First-principles data

Calculations on the (100) surface plane of Nb6WPt (space group I4/mmm) (slab thickness = 6.9 Å) with SOGGA yield an electron work function of 4.4 eV.

With r2SCAN+SOC, we obtain for the (100) surface plane of AuAg4In (space group Cmmm) (slab thickness = 4.1 Å) (remark: doubtful: the k-mesh, or the interpolation on it, may be too coarse) an electron work function of 4.2 eV.

With optPBE-vdW, we obtain for the (110) surface plane of ruthenium monoboride (space group I4_1md) (slab thickness = 4.0 Å) an electron work function of 5.1 eV.

With HSE06 hybrid DFT, we obtain for the (100) surface plane of Zr4N5 (space group I4/m) (slab thickness = 14.4 Å) an electron work function of 2.1 eV.

Calculations on the (010) surface plane of CoPdAu2Sn4 (space group C2/m) (slab thickness = 8.3 Å) with WC yield an electron work function of 4.4 eV.

With N12, we obtain for the (100) surface plane of ScGeSe (space group P4/nmm) (slab thickness = 9.2 Å) an electron work function of 3.9 eV.

Calculations on the (100) surface of V5Ru2 (space group C2/m) (9.3 Å film) with HISS yield an electron work function of 3.8 eV.

Calculations on the (110) surface plane of Co2PdAl3 (space group P4/mmm) (slab thickness = 7.9 Å) with DFT (PBEsol) yield an electron work function of 4.9 eV.

With r2SCAN meta-GGA, we obtain for a (110) film of Zr2PdAl (thickness ≈ 11 Å) an electron work function of 3.9 eV.

With vdW-DF-C09, we obtain for the (001) surface plane of pyrite-type palladium dinitride (slab thickness = 12.1 Å) an electron work function of 4.4 eV.

Calculations on the (010) surface plane of CaPtGa2 (space group Cmcm) (slab thickness = 10.1 Å) with r2SCAN+SOC yield an electron work function of 2.7 eV.

With r2SCAN+D3(BJ), we obtain for the (100) surface plane of Sc4CS3 (space group I4/mmm) (slab thickness = 12.6 Å) an electron work function of 2.8 eV.

Calculations on the (101) surface plane of Ti5RhCo4 (space group P4/mmm) (slab thickness = 11.5 Å) with r2SCAN meta-GGA (remark: doubtful) yield an electron work function of 4.0 eV.

With HSE12s, we obtain for the (10-10) surface plane of Y6RuSb2 (space group P-62m) (slab thickness = 7.0 Å) an electron work function of 2.9 eV.

Calculations on the (100) surface of Pd6CuZn2 (space group Fmmm) (8.0 Å film) with SOGGA yield an electron work function of 4.9 eV.

With r2SCAN meta-GGA, we obtain for the (010) surface plane of Ca2AgCu2 (space group C2/c) (slab thickness = 11.1 Å) an electron work function of 3.1 eV.